First-principles data

crystal  space group  case  theory  remark  result
AlN:Mg,O (layered hexagonal, planarity enforced, Mg = 2.08% of cations, O = 2.08% of anions)  -  0 GPa, Al$_{47}$MgN$_{47}$O quasirandom supercell, single configuration  HSE06 on r2SCAN+rVV10 geometries  not checked against measurements  energy relative to the wurtzite phase 204.9 meV per formula unit
SiOCH model surface of methylated a-SiO$_{2}$ (2.8 Si-CH$_{3}$/nm², 1.4 OH/nm²)  -  reaction O-H* + Ru(PhEt)(Et-chd) → O-Ru(Et-chd)(PhEt·H)* (Ru(PhEt)(Et-chd) = (1-ethyl-1,4-cyclohexadiene)(ethylbenzene)ruthenium), lateral cell area: 1.45 nm²  optB88-vdW//r2SCAN+rVV10  not checked against measurements; one patch of a glass that a learned potential made; the slab may have a lower form  reaction energy (from the separated reactants to the adsorbed products) -0.68 eV
amorphous In-Ga-Zn-O (In:Ga:Zn = 3:1:2)  -  Zn atom (bonded to 5 O at 1.94 to 2.48 Å), quenched, defect-free, sample ID 4  LAK on r2SCAN geometries  such values missed their lab check; a learned potential made the glass  quadrupole coupling C_Q of ⁶⁷Zn -24.7 MHz
gas-phase F-loss channel [ReO$_{2}$F$_{3}$]⁺ → [ReO$_{2}$F$_{2}$]⁺ + F  -  -  ωB97M-V//ωB97X-D3(BJ)  not checked against measurements  dissociation energy at 0 K 0.64 eV
Ir(111) with 1.0 F per nm² on its terrace  -  etch step *IrF2 + *F → IrF3(g) (the Ir is an adatom, and takes F from the terrace), 1.02 nm² cell  transition-state theory on r2SCAN+rVV10  not checked against measurements; a higher saddle may lie on the way; the products lie above the transition state; the saddle may be that of another motion  log10 of the rate constant of crossing the barrier in s⁻¹ (25 °C) 10.3; log10 of the rate constant of crossing the barrier in s⁻¹ (250 °C) 11.2; log10 of the rate constant of crossing the barrier in s⁻¹ (600 °C) 11.7
an isolated pair of neutral Ti and Kr atoms  -  lowest electronic state found, spin-unrestricted  scalar-relativistic r2SCAN  spin-contaminated, so the true ground state's may differ  net number of unpaired spins (1.2 Å apart) 0.00; net number of unpaired spins (1.3 Å apart) 0.00; net number of unpaired spins (1.4 Å apart) 0.00
cubic Mo  #229  unsupported (111) film with a thickness of 1.82 nm, made, 20-layer slab  PBEsol on rescaled r2SCAN geometries  this method missed its lab check on elements' work functions  work function 4.03 eV
bare copper(111)  -  reaction [CH3O3S]* + HfCp(NMe2)3 → NMe2* + [CH3O3S]Hf(C5H5)(NMe2)2 (HfCp(NMe2)3 = (cyclopentadienyl)tris(dimethylamido)hafnium) at a full inhibitor layer of methanesulfonic acid (bound by MeSO3H → CH3SO3* + ½ H2; 5.4 per nm²), 1.48 nm² slab cell, gas phase at 10 Pa  transition-state theory on rev-vdW-DF2//r2SCAN+rVV10  not checked against measurements; a surface atom is drawn up, over an unknown barrier; an inhibitor lifts off the surface, over an unknown barrier; from a constrained structure, not a true saddle; the reference layer relaxed to a lower form; with estimated vibrations  log10 of the rate constant of the reaction from the adsorbed state in s⁻¹ (250 °C) -3.9